Calculated properties

In-Ga-Zn oxide (amorphous, 1:4:1 metal atomic ratio), Ga atom (neighbours O at 1.88, 1.89 and 1.93 Å; H at 1.53 Å; nearest metal Ga at 2.87 Å; 1.53 Å from the defect) at an O vacancy holding one H (charge -1; as H on metal; the missing O was bonded to 3 Ga; nearest metals Ga at 1.7 Å, Ga at 1.7 Å, Ga at 1.7 Å, Ga at 3.5 Å and Ga at 3.7 Å) by DFT (r2SCAN) (remark: not checked against measurements; a learned potential made the glass; metals trap two of the electrons, and in HSE06 such forms are almost never as stable as charge +1; without the cell's charged background, about 0.2 eV higher per unit of positive charge; with the core hole its sign may differ) => initial-state Ga 1s binding-energy shift (relative to its element's mean in the defect-free film) -0.45 eV, initial-state Ga 1s binding-energy shift (relative to the same atom without the defect) -0.34 eV